Simulation summary

We ran DFT (r2SCAN) on InGaAl2S6 [C2/c, no. 15] and found that its energy above hull is 101 meV/atom, its cohesive energy is 3.94 eV/atom and its density is 3.08 g/cm³. We ran DFT (r2SCAN) on CoPd2 [I4/mmm, no. 139] and found that its shear modulus is 70.4 GPa, its Young's modulus is 186 GPa, its Poisson ratio is 0.32, its density is 10.9 g/cm³, its hydrostatic bulk modulus is 177 GPa and its universal anisotropy index is 1.1. When GdCdSn2 [P4/mmm, no. 123] is calculated with DFT (r2SCAN), the net moment is 0.0 μB per atom. When ScZrZn4 [F-43m] is calculated with DFT (r2SCAN), the electrons per atom (filled shells, Sc 3d) is 2.2, the band centre from the Fermi level (filled shells, Sc 3d) is -1.16 eV, the electrons per atom (filled shells, Zr 4d) is 3.6, the band centre from the Fermi level (filled shells, Zr 4d) is -1.42 eV, the electrons per atom (filled shells, Zn 3d) is 9.9 and the band centre from the Fermi level (filled shells, Zn 3d) is -7.30 eV. When SrNiTeO6 [P312] is calculated with r²SCAN+U, the electron mass (in the ab plane) is 2.4 m_e and the electron mass (along c) is 5.5 m_e. We ran DFT (r2SCAN) on perovskite-type DyRh3B and found that its permittivity at 633 nm (ε1) is 14 and its permittivity at 633 nm (ε2) is 28. When Ba2ZnGa3 [Cm, no. 8] is calculated with DFT (r2SCAN), the nearest neighbours (Ga–Ga) is 2.73 Å, the nearest neighbours (Zn–Ga) is 2.79 Å, the nearest neighbours (Ba–Ga) is 3.28 Å and the nearest neighbours (Ba–Zn) is 3.29 Å. When NaTl5Cl6 [C2/m, no. 12] is calculated with r²SCAN+rVV10 shifted to the HSE06 gap, the refractive index at long wavelengths is 2.05, the electronic permittivity is 4.20, the refractive index at 589 nm is 2.14, the birefringence at long wavelengths is 0.012, the birefringence at 589 nm is 0.013 and the Abbe number is 16. We ran DFT (r2SCAN) on La3Cu2Au [P-3m1, no. 164] and found that its mean Bader charge (La) is 1.32 e, its mean Bader charge (Cu) is -1.13 e and its mean Bader charge (Au) is -1.69 e. When C17H17NO [P21, no. 4] is calculated with r²SCAN+rVV10, the calculated least direct gap is 3.01 eV. When Ba3SrCa2Mo2O12 [P-4m2, no. 115] is calculated with hybrid DFT (HSE06), the calculated band gap with spin-orbit coupling is 3.43 eV. When LaTi2Ir2 [I4/mmm] is calculated with DFT (r2SCAN), the mean interband ε2 from 800 to 2500 nm is 29.